Calculated properties

DFT-r2SCAN predicts that MoTi₃N₂ [C2/m, #12] has an energy of formation of -1.16 eV/atom.
DFT-PBEsol gives the point defect Va_P× in VMnMgP₂O₈F₂ [P-1, #2] (30-atom cell) (remark: doubtful: the result may have an error that comes from the set-up or the analysis) a largest spin moment on one atom of 2.733 μB.
DFT (LDA) gives the point defect Vac_Y× (3-fold site) in Y₃N₂ [R-3m, #166] (35-atom cell, N-rich) (remark: doubtful: it includes the strain energy of another functional's geometry) a defect formation energy of 0.27 eV.
DFT-HSE06 gives the point defect I_S (site 3 of 5) in Zn₆S₅Se [Cm, #8] (1 in 15) a calculated widest gap near the Fermi level of 2.300 eV and a calculated gap between filled and empty levels of 0.000 eV.
DFT-PBEsol predicts that the point defect Al_Au× (site 3 of 5) in AlAgAu₁₄ [P4/mmm, #123] (32-atom cell, from the pure elements) has a defect formation energy of -0.93 eV.
DFT-r2SCAN gives the point defect Nb_Zr (site 1 of 2) in ordered Hf₀.₅Zr₀.₃₇₅Ti₀.₁₂₅ [Pmn2₁, #31] (1 in 12) a density of states within about 0.4 eV of the Fermi level of 0.987 states/eV per atom.
DFT-HSE06 predicts that the point defect Zn_Co in NiCoIr₂ [I4/mmm, #139] (20% Zn) has a density of states within about 0.4 eV of the Fermi level of 0.476 states/eV per atom, a spin polarisation near the Fermi level of -19.97 % and a largest spin moment on one atom of 2.347 μB.
DFT-r2SCAN gives a (11-20)-oriented Zn₂AuY₃ surface [P-3m1, #164] (5.0 Å film) a density of states within about 0.2 eV of the Fermi level of 1.054 states/eV per atom.
DFT-r2SCAN predicts that the point defect Co_Zr× in Co₃ZrSi₂ [P6/mmm, #191] (36-atom cell, from the pure elements) has a defect formation energy of 3.65 eV.
r2SCAN-L predicts that La2Ir3NiP4 [P-4m2] has a density of states within about 0.4 eV of the Fermi level of 0.559 states/eV per atom.
DFT-HSE06 gives the point defect In_Sn in CrZnSnSe₄ [Imma, #74] (1 in 4) (remark: doubtful: the cells may be in different spin or electronic states, so their differences needn't come from the stated change) a density of states within about 0.4 eV of the Fermi level of 0.220 states/eV per atom, a spin polarisation near the Fermi level of 37.99 %, a net spin moment of the cell of 11.52 μB and a largest spin moment on one atom of 3.247 μB.
r2SCAN+D3(BJ) gives the point defect In_Mg (3-fold site) in Zn₄Mg₇Ca₃ [C2/m, #12] (1 in 21) a substitution energy of -0.65 eV.
r2SCAN0 gives the point defect F_O (site 2 of 2) in Zr₂BiLiO₆ [R3, #146] (8.33% F) a calculated gap between filled and empty levels of 2.326 eV, a net spin moment of the cell of 1 μB and a largest spin moment on one atom of 0.201 μB.
DFT-HSE06 predicts that Cd substituting for In in Sc3In2Al [P4/mmm] (1 in 8) has a density of states within about 0.4 eV of the Fermi level of 0.577 states/eV per atom.
GAM predicts that a (100) slab of Rh₂BaGeP (about 8 Å thick, with Ir for the outermost Rh) has a work function of 3.72 eV.
HISS gives Ni₄Pt₃Co₂ [C2/m, #12] a calculated band gap of 0.00 eV.